DFT results

P substituting for Co at the coincidence interface of Si-terminated CoSi2(111) with N-terminated wurtzite AlN(000-1) (one solute atom per 1.10 nm², matched at 9:13 surface cells, rotated by 13.9°, AlN strained by 0.7% and 0.7%) was studied in DFT-PBEsol (remark: not checked against measurements; an idealized interface, with no sites tried inside the AlN), where its segregation energy from a substitutional site in bulk CoSi2 (negative if bound) (most stable site) equals -0.21 eV.
Within rev-vdW-DF2, Mo_Si at the coincidence-site-lattice interface between Si-terminated CoSi2(111) and bilayer graphene (solute density one per 1.10 nm², 3:7 coincidence cell, 10.9° rotation, graphene strained by 0.1% and 0.1%) (remark: not checked against measurements; an idealized interface, with no sites tried inside the graphene) is found to have a segregation energy from a substitutional site in bulk CoSi2 (negative if bound) (most stable site) of -0.23 eV.
an atom of magnesium in place of silicon at the coincidence boundary between Si-terminated (111) CoSi2 and Ta-terminated (0001) TaN of the WC structure type (substitutional at the most loosely packed Si site, 0.86 nm² per solute, 7:12 supercell matching, rotation 10.9°, in-plane strain in TaN of -2.2% and -2.2%) was studied in DFT-r2SCAN (remark: not checked against measurements; an idealized interface, with no sites tried inside the TaN), where its segregation energy from a substitutional site in bulk CoSi2 (negative if bound) equals 0.93 eV.
Cl substituting for Si at the coincidence interface of Si-terminated CoSi2(111) with bcc Ta(110) (one solute atom per 1.22 nm², matched at 5:8 surface cells, rotated by 24.7°, Ta strained by 0.5% and -1.5%) was studied in DFT-r2SCAN (remark: not checked against measurements; an idealized interface, with no sites tried inside the Ta), where its segregation energy from a substitutional site in bulk CoSi2 (negative if bound) (most stable site) equals -0.89 eV.